formula	symmetry	method	result
In$_3$GaSe$_4$I$_4$	P1	HSE06+D3(BJ)	mean atomic volume 31.9 Å³ per atom
Mo$_3$Cu	P2/m	PBEsol	ΔE$_f$ 0.22 eV/atom